First-principles data

formula & symmetry & case & functional & result \\
\hline
CsLaZnTe3 & Cmcm & - & AMSET without the carriers' screening of phonons (r²SCAN's bands fitted to HSE06's, with spin-orbit coupling) & ratio of POP to total scattering rate for holes in the pristine crystal at T = 900 K 98 %; ratio of the maximum p-type power factor along the best axis to the worst-axis power factor at the same carrier concentration (AMSET, 900 K) 6.7; peak thermoelectric power factor (PF) for holes along the most favorable axis calculated with AMSET at 900 K 6.9 μW/(cm K²); AMSET electrical conductivity at 900 K for a hole concentration of 10¹⁹ cm⁻³ 4 S/cm; μ_h (p = 10¹⁹ cm⁻³, 900 K, AMSET) 2 cm²/(V s) \\
LaPaS4 & R-3m & - & AMSET without the carriers' screening of phonons (r²SCAN's bands fitted to HSE06's, with spin-orbit coupling) & ratio of POP to total scattering rate for holes in the pristine crystal at T = 900 K 89 %; ratio of the maximum p-type power factor along the best axis to the worst-axis power factor at the same carrier concentration (AMSET, 900 K) 1.1; peak thermoelectric power factor (PF) for holes along the most favorable axis calculated with AMSET at 900 K 15.7 μW/(cm K²); AMSET electrical conductivity at 900 K for a hole concentration of 10¹⁹ cm⁻³ 3 S/cm; μ_h (p = 10¹⁹ cm⁻³, 900 K, AMSET) 2 cm²/(V s) \\
chalcopyrite CdSnP2 & I-42d & - & AMSET without the carriers' screening of phonons (r²SCAN's bands fitted to HSE06's, with spin-orbit coupling) & ratio of POP to total scattering rate for holes in the pristine crystal at T = 900 K 87 %; ratio of the maximum p-type power factor along the best axis to the worst-axis power factor at the same carrier concentration (AMSET, 900 K) 1.0; peak thermoelectric power factor (PF) for holes along the most favorable axis calculated with AMSET at 900 K 53.1 μW/(cm K²); AMSET electrical conductivity at 900 K for a hole concentration of 10¹⁹ cm⁻³ 51 S/cm; μ_h (p = 10¹⁹ cm⁻³, 900 K, AMSET) 32 cm²/(V s) \\
Cs2AgTaTe4 & Fddd & - & AMSET without the carriers' screening of phonons (r²SCAN's bands fitted to HSE06's, with spin-orbit coupling) & ratio of POP to total scattering rate for holes in the pristine crystal at T = 900 K 96 %; ratio of the maximum p-type power factor along the best axis to the worst-axis power factor at the same carrier concentration (AMSET, 900 K) 51.7; peak thermoelectric power factor (PF) for holes along the most favorable axis calculated with AMSET at 900 K 7.1 μW/(cm K²); AMSET electrical conductivity at 900 K for a hole concentration of 10¹⁹ cm⁻³ 2 S/cm; μ_h (p = 10¹⁹ cm⁻³, 900 K, AMSET) 1 cm²/(V s) \\
Cu2SnBr6 & R-3 & - & AMSET without the carriers' screening of phonons (r²SCAN's bands fitted to HSE06's, with spin-orbit coupling) & ratio of POP to total scattering rate for holes in the pristine crystal at T = 900 K 94 %; ratio of the maximum p-type power factor along the best axis to the worst-axis power factor at the same carrier concentration (AMSET, 900 K) 117.3; peak thermoelectric power factor (PF) for holes along the most favorable axis calculated with AMSET at 900 K 8.3 μW/(cm K²); AMSET electrical conductivity at 900 K for a hole concentration of 10¹⁹ cm⁻³ 1 S/cm; μ_h (p = 10¹⁹ cm⁻³, 900 K, AMSET) 1 cm²/(V s) \\
Cu2InAlS4 & I-4 & - & AMSET without the carriers' screening of phonons (r²SCAN's bands fitted to HSE06's, with spin-orbit coupling) & ratio of POP to total scattering rate for holes in the pristine crystal at T = 900 K 95 %; ratio of the maximum p-type power factor along the best axis to the worst-axis power factor at the same carrier concentration (AMSET, 900 K) 1.2; peak thermoelectric power factor (PF) for holes along the most favorable axis calculated with AMSET at 900 K 23.2 μW/(cm K²); AMSET electrical conductivity at 900 K for a hole concentration of 10¹⁹ cm⁻³ 6 S/cm; μ_h (p = 10¹⁹ cm⁻³, 900 K, AMSET) 4 cm²/(V s) \\
TaI4 & C2/m & - & AMSET without the carriers' screening of phonons (r²SCAN's bands fitted to HSE06's, with spin-orbit coupling) & ratio of POP to total scattering rate for holes in the pristine crystal at T = 900 K 90 %; ratio of the maximum p-type power factor along the best axis to the worst-axis power factor at the same carrier concentration (AMSET, 900 K) 6.6; peak thermoelectric power factor (PF) for holes along the most favorable axis calculated with AMSET at 900 K 15.3 μW/(cm K²); AMSET electrical conductivity at 900 K for a hole concentration of 10¹⁹ cm⁻³ 11 S/cm; μ_h (p = 10¹⁹ cm⁻³, 900 K, AMSET) 7 cm²/(V s) \\
CaCdSeS & P3m1 & - & AMSET without the carriers' screening of phonons (r²SCAN's bands fitted to HSE06's, with spin-orbit coupling) & ratio of POP to total scattering rate for holes in the pristine crystal at T = 900 K 85 %; ratio of the maximum p-type power factor along the best axis to the worst-axis power factor at the same carrier concentration (AMSET, 900 K) 3.7; peak thermoelectric power factor (PF) for holes along the most favorable axis calculated with AMSET at 900 K 11.4 μW/(cm K²); AMSET electrical conductivity at 900 K for a hole concentration of 10¹⁹ cm⁻³ 4 S/cm; μ_h (p = 10¹⁹ cm⁻³, 900 K, AMSET) 3 cm²/(V s) \\
hexagonal antiperovskite Ba3SbN & P6_3/mmc & - & AMSET without the carriers' screening of phonons (r²SCAN's bands fitted to HSE06's, with spin-orbit coupling) & ratio of POP to total scattering rate for holes in the pristine crystal at T = 900 K 98 %; ratio of the maximum p-type power factor along the best axis to the worst-axis power factor at the same carrier concentration (AMSET, 900 K) 1.5; peak thermoelectric power factor (PF) for holes along the most favorable axis calculated with AMSET at 900 K 4.8 μW/(cm K²); AMSET electrical conductivity at 900 K for a hole concentration of 10¹⁹ cm⁻³ 16 S/cm; μ_h (p = 10¹⁹ cm⁻³, 900 K, AMSET) 10 cm²/(V s) \\
TiSnO4 & Cmmm & - & AMSET without the carriers' screening of phonons (r²SCAN's bands fitted to HSE06's, with spin-orbit coupling) & ratio of POP to total scattering rate for holes in the pristine crystal at T = 900 K 100 %; ratio of the maximum p-type power factor along the best axis to the worst-axis power factor at the same carrier concentration (AMSET, 900 K) 1.3; peak thermoelectric power factor (PF) for holes along the most favorable axis calculated with AMSET at 900 K 2.3 μW/(cm K²); AMSET electrical conductivity at 900 K for a hole concentration of 10¹⁹ cm⁻³ 2 S/cm; μ_h (p = 10¹⁹ cm⁻³, 900 K, AMSET) 1 cm²/(V s) \\
cristobalite-like GeSe2 & I-42d & - & AMSET without the carriers' screening of phonons (r²SCAN's bands fitted to HSE06's, with spin-orbit coupling) & ratio of POP to total scattering rate for holes in the pristine crystal at T = 900 K 89 %; ratio of the maximum p-type power factor along the best axis to the worst-axis power factor at the same carrier concentration (AMSET, 900 K) 1.3; peak thermoelectric power factor (PF) for holes along the most favorable axis calculated with AMSET at 900 K 8.8 μW/(cm K²); AMSET electrical conductivity at 900 K for a hole concentration of 10¹⁹ cm⁻³ 6 S/cm; μ_h (p = 10¹⁹ cm⁻³, 900 K, AMSET) 4 cm²/(V s) \\
RbCaAs & P4/nmm & - & AMSET without the carriers' screening of phonons (r²SCAN's bands fitted to HSE06's, with spin-orbit coupling) & ratio of POP to total scattering rate for holes in the pristine crystal at T = 900 K 91 %; ratio of the maximum p-type power factor along the best axis to the worst-axis power factor at the same carrier concentration (AMSET, 900 K) 2.8; peak thermoelectric power factor (PF) for holes along the most favorable axis calculated with AMSET at 900 K 2.0 μW/(cm K²); AMSET electrical conductivity at 900 K for a hole concentration of 10¹⁹ cm⁻³ 0.00 S/cm; μ_h (p = 10¹⁹ cm⁻³, 900 K, AMSET) 0.0 cm²/(V s) \\
NbI2Cl2 & Immm & - & AMSET without the carriers' screening of phonons (r²SCAN's bands fitted to HSE06's, with spin-orbit coupling) & ratio of POP to total scattering rate for holes in the pristine crystal at T = 900 K 95 %; ratio of the maximum p-type power factor along the best axis to the worst-axis power factor at the same carrier concentration (AMSET, 900 K) 1.8; peak thermoelectric power factor (PF) for holes along the most favorable axis calculated with AMSET at 900 K 3.6 μW/(cm K²); AMSET electrical conductivity at 900 K for a hole concentration of 10¹⁹ cm⁻³ 1 S/cm; μ_h (p = 10¹⁹ cm⁻³, 900 K, AMSET) 0.0 cm²/(V s) \\
Zn5Se4S & R3m & - & AMSET without the carriers' screening of phonons (r²SCAN's bands fitted to HSE06's, with spin-orbit coupling) & ratio of POP to total scattering rate for holes in the pristine crystal at T = 900 K 96 %; ratio of the maximum p-type power factor along the best axis to the worst-axis power factor at the same carrier concentration (AMSET, 900 K) 3.4; peak thermoelectric power factor (PF) for holes along the most favorable axis calculated with AMSET at 900 K 12.0 μW/(cm K²); AMSET electrical conductivity at 900 K for a hole concentration of 10¹⁹ cm⁻³ 9 S/cm; μ_h (p = 10¹⁹ cm⁻³, 900 K, AMSET) 6 cm²/(V s) \\
As2Te2Se & R-3m & temperature: 900, bands: hse06, carriers: holes, doping: 19 & AMSET without the carriers' screening of phonons (r²SCAN's bands fitted to HSE06's, with spin-orbit coupling) & ratio of POP to total scattering rate for holes in the pristine crystal at T = 900 K 77 %; hole POP scattering rate at 900 K (undoped crystal) 136.7 per ps; p-type Seebeck coefficient S (10¹⁹ cm⁻³, 900 K, AMSET) 445 μV K⁻¹ \\